First-principles data

## Ge3N4 (No. 176), β-Si3N4-type structure, in tension along [2-1-10], other stresses relaxed
PBEsol results
remark: the same calculation in r2SCAN missed its lab check; the crystal gives way abruptly
ideal tensile strength σ_ideal at the first Cauchy stress maximum: 33.5 GPa